| Crystal | Space group | Theory | Electron effective mass [electron masses] |
|---|---|---|---|
| YAgS2 | P3m1 | r2SCAN meta-GGA | 0.93 |